cesium zinc tin selenide (Cs2ZnSn3Se8) (No. 19)
functional: LAK
ΔHf: -0.8 eV/atom